low-density amorphous InGaZnO4 (5.24 g/cm³), O atom (bonded to 2 In and 2 Zn; to 2 In, 1 Ga and 1 Zn without the defect; 3.61 Å from the defect) at an O vacancy (charge 0; the missing O was bonded to 2 Ga and 1 Zn; nearest metals Zn at 1.5 Å, Ga at 1.5 Å, Ga at 2.6 Å, In at 3.3 Å and In at 3.8 Å)
functional: r2SCAN
remark: not checked against measurements; a learned potential made the glass; includes a lasting rearrangement of the glass; with the core hole its sign may differ
initial-state O 1s core-level binding energy shift relative to the O average in the defect-free film: -0.31 eV
O 1s binding energy shift without final-state effects, relative to the same atom in the absence of the defect: -0.33 eV